{"formula": "α-cristobalite SiO2(101) with a single-silanol density of 4.9 nm⁻²", "case": "band of the O-H stretch of OH bonded to Ru and Si (one mode per cell) at the reacting site after the step O-H* + Ru(EtCp)(dmpd) → O-Ru(EtCp)* + Hdmpd (dmpd = 2,4-dimethylpentadienyl), slab model with a cell area of 1.6 nm²", "xc": "r²SCAN+rVV10", "remark": "the product may have lower forms", "average length of the stretching bonds [Å]": 0.963, "Cartesian IFC between the bonded atoms in the bond direction [eV/Å²]": 48.9}
{"formula": "otherwise H-covered Si(001)-2×1", "case": "band of the symmetric Si-H stretch of SiH3 bonded to Ge (2 modes per cell) at the reacting site after the step Si2H6(g) → SiH3* + SiH3* (at neighbouring atoms of two dimers in one row (bare Ge and bare Ge)), 2.4 nm² cell", "xc": "r²SCAN+rVV10", "remark": "the product may have lower forms", "average length of the stretching bonds [Å]": 1.485, "Cartesian IFC between the bonded atoms in the bond direction [eV/Å²]": 16.7}